Simulation summary

the gas-phase reaction RhCl(CO)2 → Rh(CO)2 + Cl was studied in a collision-limit estimate on ωB97M(2)//PBE0-D3(BJ) with Lindemann falloff (remark: not checked against measurements), where its log k upper limit (base 10, k in s⁻¹) at 300 °C and 100 Pa N₂ equals -16.9. Within a collision-limit estimate on CCSD(T)//PBE0-D3(BJ) with Lindemann falloff, the gas-phase reaction Rh(EtCp)(cod) → Rh(cod) + EtCp (cod: 1,5-cyclooctadiene) (remark: not checked against measurements) is found to have a log k upper limit (base 10, k in s⁻¹) at 300 °C and 100 Pa N₂ of -16.7. the gas-phase reaction CH3CHCH2 → CH2CH + CH3 was studied in a collision-limit estimate on ωB97M-V//PBE0-D3(BJ) with Lindemann falloff (remark: not checked against measurements), where its log k upper limit (base 10, k in s⁻¹) at 300 °C and 100 Pa N₂ equals -20.2. the gas-phase reaction CH2CHCHCH2 → CH2CHCHCH + H was studied in a collision-limit estimate on ωB97M(2)//PBE0-D3(BJ) with Lindemann falloff (remark: not checked against measurements), where its log k upper limit (base 10, k in s⁻¹) at 300 °C and 100 Pa N₂ equals -25.6. Within a collision-limit estimate on ωB97M-V//PBE0-D3(BJ) with Lindemann falloff, the gas-phase reaction HMe-amd → CH3NC(CH3)NH + CH3 (HMe-amd: N,N'-dimethylacetamidine) (remark: not checked against measurements) is found to have a log k upper limit (base 10, k in s⁻¹) at 300 °C and 100 Pa N₂ of -11.7. the gas-phase reaction Nb((CH3)3CN)(N(CH3)2)3 → Nb((CH3)3CN)(N(CH3)2)2 + N(CH3)2 was studied in a collision-limit estimate on ωB97M-V//PBE0-D3(BJ) with Lindemann falloff (remark: not checked against measurements), where its log k upper limit (base 10, k in s⁻¹) at 300 °C and 100 Pa N₂ equals -11.1. Within a collision-limit estimate on CCSD(T)//PBE0-D3(BJ) with Lindemann falloff, the gas-phase reaction AlH2(iPr-amd) → AlH(iPr-amd) + H (iPr-amd: N,N'-diisopropylacetamidinate) (remark: not checked against measurements) is found to have a log k upper limit (base 10, k in s⁻¹) at 300 °C and 100 Pa N₂ of -16.7. the gas-phase reaction IrCp(CO)2 → IrCp(CO) + CO was studied in a collision-limit estimate on ωB97M-V//PBE0-D3(BJ) with Lindemann falloff (remark: not checked against measurements; a ground state's spin is unsure; the products need a change of spin), where its log k upper limit (base 10, k in s⁻¹) at 300 °C and 100 Pa N₂ equals -6.1. Within transition-state theory on r²SCAN-D4//PBE0-D3(BJ) with Lindemann falloff, the gas-phase reaction Ni(Me-amd)2 → Ni(CH3NC(CH3)NCH2) + HMe-amd (HMe-amd: N,N'-dimethylacetamidine, Me-amd: N,N'-dimethylacetamidinate) (remark: the same calculation in ωB97M-V missed its lab check on main-group rates; the saddle lies below the separated products; a ground state's spin is unsure; a bond opens before this saddle, over an unknown barrier) is found to have a log k upper limit (base 10, k in s⁻¹) at 300 °C and 100 Pa N₂ of -5.1. Within a collision-limit estimate on ωB97M(2)//PBE0-D3(BJ) with Lindemann falloff, the gas-phase reaction CH2CCHC(CH2)OH → CH2C(OH)CHCCH + H (remark: not checked against measurements) is found to have a log k upper limit (base 10, k in s⁻¹) at 300 °C and 100 Pa N₂ of -14.8. the gas-phase reaction NHCHCHNH → NHCHCHN + H was studied in a collision-limit estimate on PBE0-D3(BJ) with Lindemann falloff (remark: not checked against measurements), where its log k upper limit (base 10, k in s⁻¹) at 300 °C and 100 Pa N₂ equals -16.5. the gas-phase reaction Ir(acac)(CO)2 → Ir(acac)(CO) + CO (acac: acetylacetonate) was studied in a collision-limit estimate on CCSD(T)//PBE0-D3(BJ) with Lindemann falloff (remark: not checked against measurements), where its log k upper limit (base 10, k in s⁻¹) at 300 °C and 100 Pa N₂ equals -7.4.